Calculated properties

gaseous Mo(O2CH)2, name: bis(formato)molybdenum
functional: r2SCAN-D4//ωB97X-D3(BJ)
remark: not checked against measurements
vertical ionisation energy (VIE): 8.65 eV
ionization energy (adiabatic): 7.83 eV
electron affinity at the fixed neutral geometry: 0.37 eV

adsorbate-free Al (111) facet, C atom (bonded to H, N and C; one of 2 alike) of intact adsorbed pyridine, surface coverage 0.91 nm⁻²
functional: RPBE ΔSCF on r2SCAN+rVV10 geometries
remark: not checked against measurements
core-level C 1s binding-energy shift (relative to C bonded to H, N and C in gaseous pyridine, after adding the adsorbate-free surface's work function): -2.00 eV

wurtzite-type Al0.75Sc0.25N containing O at 12.5% of anion sites and charge-balancing cation vacancies at 4.17% of cation sites, zero pressure, one Al34Sc12N42O6 SQS, single-domain state
functional: HSE06
remark: not checked against measurements
e33: 2.00 C/m2
e31: -0.58 C/m2
e15: -0.23 C/m2
piezoelectric modulus e31,f of a laterally clamped film: -1.58 C/m2

gaseous Si(iPr)4, name: tetraisopropylsilane
functional: ωB97X-D3(BJ)
ZPE correction: 10.344 eV

gaseous Sb(OEt), name: ethoxoantimony
functional: binary-encounter-Bethe (BEB) theory on Hartree-Fock orbitals with an ωB97M-V threshold
remark: not checked against measurements
8 eV total electron ionisation (EI) cross-section: 0.0429 Å²
10 eV total electron ionisation (EI) cross-section: 0.582 Å²
12 eV total electron ionisation (EI) cross-section: 1.21 Å²
15 eV total electron ionisation (EI) cross-section: 2.45 Å²
20 eV total electron ionisation (EI) cross-section: 4.85 Å²
30 eV total electron ionisation (EI) cross-section: 8.26 Å²

the reaction AlH3(N(CH3)3)* → AlH2(N(CH3)3)* + H* on Al/Ir-terminated IrAl(110)
functional: RPBE//rev-vdW-DF2
remark: this method puts whole depositions too far uphill; a bond is so stretched that an adsorbate may be little more than its pieces
ΔE of reaction with adsorbates at infinite separation: -0.15 eV

wurtzite Ga0.75Sc0.25N with B on 12.5% of the cation sites, stress-free, one quasi-random Ga30Sc12B6N48 cell
functional: r2SCAN+rVV10
density: 5.135 g/cc
effective polar phonon frequency normal to the c axis: 508 cm-1
effective polar phonon frequency (∥ c): 468 cm-1

aqueous-phase reaction between H2O2 and GeF2(SiH3)2 forming H2O and GeF2(SiH3)(OSiH3), 1 mol dm⁻³ in pure water, undissociated forms, no explicit solvent
functional: r2SCAN-D4/SMD//B3LYP-D4
remark: checked against only a few measurements
reaction free energy at 25 °C: -440.8 kJ/mol

single gas-phase pair of neutral Ba and Ir atoms, ΔE = E_pair − ΣE_atom, lowest electronic state identified
functional: scalar-relativistic LDA
remark: not checked against measurements
E_int at R = 0.4 Å: 8957.2 eV
E_int at R = 0.45 Å: 6241.2 eV
E_int at R = 0.5 Å: 4501.2 eV
E_int at R = 0.6 Å: 2488.7 eV
E_int at R = 0.7 Å: 1426.8 eV
E_int at R = 0.8 Å: 850.7 eV

polar orthorhombic (Pca21) ZrO2 with Ca on 3.12% of the cation sites and compensating vacancies on 1.56% of the O sites, (001) film at 0% biaxial strain, one quasi-random Zr31CaO63 cell, single domain, axis 1 the long one and 3 along the polarization as counted from fluorite
functional: r2SCAN+rVV10
remark: not checked against measurements
elastic stiffness constant C44: 83 GPa
elastic stiffness constant C55: 81 GPa
elastic stiffness constant C66: 114 GPa

gaseous Sn(OH)2, name: dihydroxotin
functional: B2GP-PLYP-D3(BJ)//ωB97X-D3(BJ)
remark: not checked against measurements
vertical ionisation energy (VIE): 9.95 eV
ionization energy (adiabatic): 9.50 eV
electron affinity at the fixed neutral geometry: 0.25 eV
EA (adiabatic): 0.48 eV
anion VDE: 0.79 eV

single Mo adatom on the Ir(100) surface
functional: RPBE
remark: the same calculation in r2SCAN+rVV10 missed its lab check on barriers
lowest hopping diffusion barrier: 1.252 eV
E_a for exchange with a surface atom: 0.889 eV

bare TiN(100), MoF6 adsorbed on a full inhibitor layer of acetylacetone (enol) (bound by Hacac → C5H7O2* + ½ H2; 3.4 per nm²), less one molecule per cell,, 1.78 nm² cell
functional: transition-state theory on optB88-vdW//r2SCAN+rVV10
remark: not checked against measurements; with estimated vibrations
E_a(molecular desorption, 400 °C) in the Arrhenius rate law: 3.62 eV
decadic logarithm of the molecular desorption rate constant in s⁻¹ at 250 °C: -17.1
decadic logarithm of the molecular desorption rate constant in s⁻¹ at 400 °C: -9.3
decadic logarithm of the molecular desorption rate constant in s⁻¹ at 550 °C: -4.4

gaseous Ni(CNMe)⁻, doublet, anion of: (methyl isocyanide)nickel
functional: ωB97X-D3(BJ)
Hirshfeld atomic charge of Ni: -0.59 e
Hirshfeld charge on the methyl isocyanide ligand: -0.41 e
integrated spin density on the Ni atom (Hirshfeld partitioning): 1.48
Hirshfeld spin population on the methyl isocyanide ligand: -0.48

Ag_6 cluster on an h-BN monolayer, putative global minimum, unreacted with the surface
functional: PBEsol
remark: the same calculation in r2SCAN+rVV10 missed its lab check; the program warned about an electronic state
dissociation energy for loss of one atom as an isolated adatom: 2.49 eV

a-InGaZnO (In:Ga:Zn = 1:1:4), Zn atom (bonded to 4 O; to 5 O without the defect; 3.98 Å from the defect) at interstitial H (charge -1; as a hydroxyl; nearest metals In at 2.4 Å, Zn at 2.5 Å, In at 2.6 Å, Zn at 2.6 Å and Ga at 3.5 Å)
functional: r²SCAN
remark: such values missed their lab check; a learned potential made the glass; it may ionize in a larger cell; metals trap two of the electrons, and in HSE06 such forms are almost never as stable as charge +1
⁶⁷Zn quadrupole coupling constant (C_Q): -11.6 MHz
asymmetry parameter η of the electric field gradient tensor: 0.30

baddeleyite-type HfO2, substitutional Zr on the Hf site complexed with H at an interstitial site, C1-symmetric defect with net charge +1
functional: HSE06 at r2SCAN's lattice
length of the defect's H-O bond: 0.975 Å
d(H···O) from the defect H to the closest acceptor it faces: 1.918 Å

the gas-phase reaction Ni(Me-amd)2 → NiH(Me-amd) + CH3NC(CH3)NCH2, Me-amd: N,N'-dimethylacetamidinate
functional: optB88-vdW//PBE0-D3(BJ)
remark: not checked against measurements; a ground state's spin is unsure
ΔH_rxn at 298 K: 303.1 kJ/mol

HBr-mediated In–O bond scission in the In2O3 model cluster In(OH)2(H2O)-OIn(OH)2(H2O) in water, route starting with metal binding of the new group, in 1 M pre-associated etchant with 3 extra explicit solvent waters
functional: r2SCAN-D4/SMD//B3LYP-D4
remark: this method missed its lab check; includes the metal's uptake of water; the metal may hold too few waters; forms with a further bridge, which can be much lower, were left out
Gibbs energy change ΔG for forming the prereaction complex from the separated reactants at 25 °C: -86.9 kJ/mol
Gibbs free energy of the first transition state (In-Br bond formation) relative to the separated reactants at 25 °C: -81.4 kJ/mol
relative free energy of TS2 at 25 °C (In-O cleavage, separated reactants taken as zero): -94.5 kJ/mol
Gibbs free energy change from the separated reactants to the product complex at 25 °C: -100.6 kJ/mol

CH3CH2I on the (111) surface of rhodium
functional: optB88-vdW//rev-vdW-DF2
remark: the same calculation in rev-vdW-DF2 missed its lab check on binding energies
harmonic Gibbs free energy of adsorption at 10 Pa and 200 °C: -0.11 eV
harmonic Gibbs free energy of adsorption at 10 Pa and 300 °C: 0.14 eV
harmonic Gibbs free energy of adsorption at 10 Pa and 400 °C: 0.38 eV

bare (0001) face of ruthenium, bis(ethylcyclopentadienyl)ruthenium adsorbed on a full inhibitor layer of acetylacetone (enol) (bound by Hacac → C5H7O2* + ½ H2; 2.5 per nm²), supercell area of 1.57 nm²
functional: rev-vdW-DF2//r2SCAN+rVV10
remark: not checked against measurements
adsorption energy for molecular (undissociated) adsorption, negative if favourable: -0.85 eV

gaseous OPh, name: phenoxyl radical
functional: ωB97X-D3(BJ)
C-O bond distance: 1.245 Å
shortest carbon–carbon bond length: 1.369 Å
C-C bond length (max.): 1.451 Å
C-H bond distance: 1.084 Å

diffusion of the pair of substitutional S and a vacancy on Rh sites along the Σ3 (111)[1-10] symmetric tilt grain boundary in CsCl-type RhAl
functional: RPBE
remark: not checked against measurements; a path might leave an antisite behind
migration barrier E_m, [1-10] direction: 1.57 eV
migration barrier E_m, [11-2] direction: 1.57 eV
excess migration barrier over bulk for the easiest direction: -1.51 eV
migration barrier in the easiest direction minus the bulk's, plus the segregation energy: -3.25 eV

NiAl (space group Pm-3m), freestanding (111) thin film (t = 0.74 nm), 9-atomic-layer slab, Al termination on both surfaces, ordered O overlayer adsorbed on the upper one at a coverage of 7.1 atoms/nm², 300 K, current ∥ [10-1], atomic-sphere projection
functional: r²SCAN
ballistic conductance fraction on the O adatoms: 2.7 %
layer-resolved ballistic conductance fraction (layer 1 from the top, Al plane): 2.3 %
layer-resolved ballistic conductance fraction (layer 2 from the top, Ni plane): 18.2 %
layer-resolved ballistic conductance fraction (layer 3 from the top, Al plane): 1.7 %
layer-resolved ballistic conductance fraction (layer 4 from the top, Ni plane): 22.0 %
layer-resolved ballistic conductance fraction (layer 5 from the top, Al plane): 2.1 %